Calculated properties

HfSiTe (P4/nmm) was studied in DFT-r2SCAN, where its width of the hyperbolic range of photon energy equals 0.14 eV, its chroma C* equals 4, its lightness L* equals 69, its redness a* equals -1, its yellowness b* equals -4 and its least plasma energy over polarisations equals 1.44 eV.
CaNdB12 (Fm-3m) was studied in DFT-r2SCAN, where its least plasma energy over polarisations equals 4.17 eV, its ratio of the second-greatest to the greatest of the three principal plasma energies equals 1, its share of sunlight that a flat surface absorbs equals 59 %, its transmittance of daylight through a film 10 nm thick equals 79 %, its plasmonic quality −ε1/ε2 at 633 nm equals 0.00 and its reflectance at 633 nm equals 13 %.
Within DFT-r2SCAN, Cu2CaSi2 (I4/mmm, tetragonal) is found to have a density of 4.64 g/cm³, an energy above competing phases of -34 meV/atom, a cohesive energy of 4.28 eV/atom and a states at Fermi level of 0.29 per eV per atom.
Within RPBE against the same mixture relaxed again, NiYGe3 (Cmmm, orthorhombic) (compare: mixture) is found to have an energy in RPBE above the mixture of its competing phases of -9 meV per atom.
Y3Rh4Hg (R-3m) was studied in DFT-PBEsol, where its volume equals 18 Å³/atom.
Within DFT-r2SCAN, quartz-type BPO4 (P3121) is found to have a formation energy of -2.5 eV/atom.
Ruddlesden–Popper Sr3Ti2O7 (I4/mmm) was studied in the Bethe-Salpeter equation for an X-ray absorption spectrum (on r2SCAN's bands) (remark: at one of O's 3 sites), where its cross-section at the first peak of the O K edge by the Bethe-Salpeter equation equals 1.70 Mb.
a (132)-oriented IrSc3O surface (Cmcm, orthorhombic) was studied in DFT-r2SCAN, where its surface energy equals 1.4 J/m2.
V3N2 (C2/m, monoclinic) was studied in DFT-r2SCAN, where its formation energy equals -1.1 eV/atom.
a (0001)-oriented TaInS2 surface (P-6m2, hexagonal) was studied in r2SCAN+rVV10, where its surface energy equals 0.5 J/m2.
SrCuZnF7 (P21/c) was studied in r2SCAN+U, where its density equals 4.83 g/cm³ and its energy above competing phases equals -21 meV/atom.
CdZnTe2 (I-42d) was studied in DD-RSH-CAM with spin-orbit coupling, where its calculated band gap equals 2.0 eV.